Simulation summary

Formula	Space group	Functional	max. Γ phonon freq. (computed cell) [cm^-1]
CsAu$_2$As	#63	N12	259.0
Pb$_3$ZnSSe$_3$	#38	r2SCAN	231.0